La$_{5}$YAs$_{6}$ (C2/m) | LDA | density of states within about 0.4 eV of the Fermi energy 0.160 states/eV per atom
HfZr$_{4}$C$_{2}$N$_{3}$ (I4mm), Ta at the Zr position (site 3 of 4), 1 of 20 replaced | BEEF-vdW | density of states within about 0.4 eV of the Fermi energy 0.282 states/eV per atom
A15 Cr$_{3}$Rh, Fe at the Cr position, 1 of 24 replaced | PBEsol (remark: doubtful) | density of states within about 0.4 eV of the Fermi energy 1.366 states/eV per atom | spin polarization P close to the Fermi level -2.56 % | total magnetic moment per cell 0.360 μ_B | maximum local spin moment 1.470 μ_B
Ta2Cu3Ga (P2/m) | vdW-DF-C09 | density of states within about 0.4 eV of the Fermi energy 0.743 states/eV per atom
Nb$_{7}$Ir$_{6}$ (R$\bar{3}$m) | HSE06 | density of states within about 0.4 eV of the Fermi energy 0.670 states/eV per atom
ZrCd$_{3}$ (Pm$\bar{3}$m), neutral Cd vacancy, simulation box of 32 atoms | HSE06 | density of states within about 0.4 eV of the Fermi energy 0.654 states/eV per atom
SnSi$_{8}$C (Cm) | TPSS | density of states within about 0.4 eV of the Fermi energy 0.128 states/eV per atom
RuRhCo (P3m1) | PBEsol | density of states within about 0.4 eV of the Fermi energy 1.294 states/eV per atom | spin polarization P close to the Fermi level -8.33 % | maximum local spin moment 1.441 μ_B
YSi2 (P6/mmm), Sc substituting for Y, 1 in 8 | LDA | density of states within about 0.4 eV of the Fermi energy 0.528 states/eV per atom
Ta5TiFe2 (P-4m2) | r2SCAN-L | density of states within about 0.4 eV of the Fermi energy 0.889 states/eV per atom
SrMg5In6 (Cmmm) | HSE06 | density of states within about 0.4 eV of the Fermi energy 0.349 states/eV per atom
VCrIrSi (F$\bar{4}$3m), In at the Si position, doped with 12.5% indium | LDA | density of states within about 0.4 eV of the Fermi energy 0.631 states/eV per atom
Pd3Sb2S2 (I213), neutral B interstitial, 28-atom cell | PBEsol | density of states within about 0.4 eV of the Fermi energy 0.358 states/eV per atom
Zr$_{4}$GaGeC$_{2}$ (P$\bar{6}$m2), neutral Zr self-interstitial, simulation box of 32 atoms | r2SCAN+SOC | density of states within about 0.4 eV of the Fermi energy 0.376 states/eV per atom
La$_{2}$Ir$_{2}$RhHg (C2/m) | OFR2 | density of states within about 0.4 eV of the Fermi energy 0.701 states/eV per atom
Pd$_{3}$Bi$_{2}$S$_{2}$ (I2$_{1}$3) | SCAN+rVV10 | density of states within about 0.4 eV of the Fermi energy 0.259 states/eV per atom